Within DFT (r2SCAN), an O atom (bonded to 1 In, 1 Ga and 2 Zn; 2.65 Å from the defect) at an O vacancy (charge 0; the missing O was bonded to 1 Ga and 2 Zn; nearest metals Ga at 1.5 Å, Zn at 1.7 Å, Zn at 1.9 Å, Ga at 2.7 Å and Ga at 2.7 Å) in InGaZnO₄ quenched into the amorphous state at 270 K ps⁻¹ (remark: such values missed their lab check; a learned potential made the glass; includes a lasting rearrangement of the glass) is found to have a ¹⁷O quadrupole coupling C_Q (eQV_zz/h) of -2.33 MHz and a η_Q of 0.45.